[transition-state theory on r²SCAN+rVV10] bare TiN(100) slab, MoCl5 adsorbed on a full inhibitor layer of 1,3-dimethylimidazol-2-ylidene (bound by IMe → C5H7N2* + ½ H2; 3.4 per nm²), less one molecule per cell,, 1.78 nm² cell (remark: not checked against measurements; its electronic state is in doubt; with estimated vibrations): Arrhenius Ea for molecular desorption at 400 °C = 5.85 eV, log10 of the pre-exponential factor for molecular desorption in s⁻¹ at 400 °C = 19.3, log10(k_des/s⁻¹) for molecular desorption at 250 °C = -37.1, log10(k_des/s⁻¹) for molecular desorption at 400 °C = -24.5, log10(k_des/s⁻¹) for molecular desorption at 550 °C = -16.5
[r²SCAN+rVV10] a free-standing (011) film of 8 cation layers cut from monoclinic (P21/c) Hf0.5Zr0.5O2, Hf and Zr in alternate planes, at -3% biaxial strain, bare (remark: not checked against measurements): eff. coordination no., cation layer 7 from the higher-vacuum-level side = 6.1, eff. coordination no., cation layer 8 from the higher-vacuum-level side = 5.0
[transition-state theory on ωB97M(2)//PBE0-D3(BJ)] gas-phase reaction Si(nPr)Cl3 → SiHCl3 + propene (remark: not checked against measurements): log10 k∞ (s⁻¹) at 200 °C = -23.1, log10 k∞ (s⁻¹) at 300 °C = -16.7, log10 k∞ (s⁻¹) at 400 °C = -12.2
[B2GP-PLYP-D3(BJ)//ωB97X-D3(BJ)] MoO⁻ formation by electron attachment to gas-phase Mo(O)H with loss of a neutral hydrogen atom (remark: not checked against measurements; a ground state's spin is unsure): thermochemical threshold at 0 K = 1.88 eV
[rev-vdW-DF2//r²SCAN+rVV10] otherwise H-terminated Si(001)-(2×1), reaction Ge2H6(g) → GeH3* + GeH3* (dissociative adsorption; GeH3 goes to the Si atom and GeH3 to the Sn atom) at the two atoms of one dimer (bare Si and bare Sn), 2.36 nm² cell (remark: not checked against measurements): adsorption energy before reaction (negative if bound) = -0.59 eV, energy of reaction, from isolated reactants to product = -1.92 eV
[ωB97X-D3(BJ)] gaseous Al(C5Me5)Me2⁺, doublet, cation of: dimethyl(pentamethylcyclopentadienyl)aluminium: zero point energy (ZPE) = 8.018 eV
[GGA-PBEsol] N/F co-substituted anatase TiO₂ with 1 N and 1 F on the O sublattice per 16 f.u., lowest arrangement found, stress-free, space group Pmm2, the ideal anatase cell's axes a ≤ b, single domain at 0 K and fixed strain (remark: the same calculation in r2SCAN+rVV10 missed its lab check): dielectric constant along b between fields of ±1 MV/cm = 62.8, b-axis polarization induced by an electric field of 1 MV/cm = 5.48 μC/cm2, charged energy density for a b-axis field of 1 MV/cm = 2.72 J/cm³
[LAK on r²SCAN geometries] a-InGaO (In:Ga = 3:1), O atom (bonded to 4 In; 2.94 Å from the defect) at an O vacancy (charge 0; the missing O was bonded to 2 In and 2 Ga; nearest metals Ga at 1.8 Å, In at 1.9 Å, Ga at 2.2 Å, In at 2.7 Å and Ga at 3.3 Å) (remark: such values missed their lab check; a learned potential made the glass; it may ionize in a larger cell): nuclear quadrupole coupling constant C_Q of ¹⁷O = 1.48 MHz
[transition-state theory on r²SCAN+rVV10] hydroxylated β-Ga₂O₃ substrate, (010) face, OH site density 5.8 nm^-2 (terminal) and 5.8 nm^-2 (bridging), reaction O-H* + GaEt3 → O-GaEt2* + C2H6 (first ligand exchange), 1.37 nm² cell (remark: this method missed its lab check on barriers; a lower path may exist): log₁₀ of the first-order rate constant for reaction from the adsorbed state, in s⁻¹, at 100 °C = 3.5, log₁₀ of the first-order rate constant for reaction from the adsorbed state, in s⁻¹, at 200 °C = 5.4, log₁₀ of the first-order rate constant for reaction from the adsorbed state, in s⁻¹, at 300 °C = 6.6, log₁₀ of the first-order rate constant for reaction from the adsorbed state, in s⁻¹, at 400 °C = 7.5
[scalar-relativistic CCSD(T)] an isolated pair of neutral Sr and Nb atoms, lowest electronic state found, relative to the separate atoms (remark: not checked against measurements): interaction energy ΔE_int at 0.3 Å = 9656.8 eV, interaction energy ΔE_int at 0.45 Å = 3298.9 eV, interaction energy ΔE_int at 0.5 Å = 2352.9 eV, interaction energy ΔE_int at 0.6 Å = 1288.2 eV, interaction energy ΔE_int at 0.7 Å = 772.9 eV, interaction energy ΔE_int at 0.8 Å = 488.4 eV
[harmonic transition-state theory on rev-vdW-DF2] reaction Al(C2H5)(Cp)* → Al(C2H5)* + (Cp)* on Al-terminated Al3Ti(110) (remark: this method missed its lab check on barriers; the saddle has no imaginary mode on a rigid slab): log10(kf/s⁻¹) at 200 °C = 10.4, log10(kf/s⁻¹) at 300 °C = 10.8, log10(kf/s⁻¹) at 400 °C = 11.0, lg(k_rev/s⁻¹) at 300 °C, site-normalised, unit coverages = 9.1
[DD-PBE0] interstitial H2O (molecular or as 2 OH) in a-In-Ga-Zn-O with In:Ga:Zn = 10:1:1 (remark: a learned potential made the glass; not checked against measurements, and a related check on crystals missed): standard deviation over sites beside voids of the energy as two hydroxyls less that as the whole molecule = 0.37 eV